First-principles data

Task: estimate the r2SCAN+D4 result for a two-dimensional (2D) nanosheet of Ga2Mg2S5 (2L, θ = 0°, S aligned over a deeper S atom).
Answer: electron affinity 3.89 eV

Q: What does HSE06+D3 give for a two-dimensional (2D) nanosheet of NbS2H?
A: The electron affinity is 3.95 eV.

Q: What does rVV10 give for a two-dimensional (2D) nanosheet of VSe2H (bilayer, one layer rotated by 180°, Se directly above Se)?
A: The electron affinity is 4.56 eV.

Q: What does rVV10 give for a two-dimensional (2D) nanosheet of SnPbSe2 (remark: doubtful)?
A: The electron affinity is 5.44 eV.

Q: What does r2SCAN+D3(BJ) give for a two-dimensional (2D) nanosheet of LaFI2 (parallel-stacked bilayer, I on top of I)?
A: The electron affinity is 3.72 eV.

Q: What does r2SCAN+rVV10 give for a two-dimensional (2D) nanosheet of TlCaSCl (double layer, interlayer rotation 180°, Tl at the S top site) (remark: doubtful)?
A: The electron affinity is 6.03 eV.

Q: What does rVV10 give for a two-dimensional (2D) nanosheet of boron monoselenide (BSe) (bilayer, one layer rotated by 180°, Se directly above Se)?
A: The electron affinity is 3.25 eV.

Task: estimate the HSE06+D3 result for a sheet of Sb2S2Te (two layers, parallel, S over S).
Answer: electron affinity 4.71 eV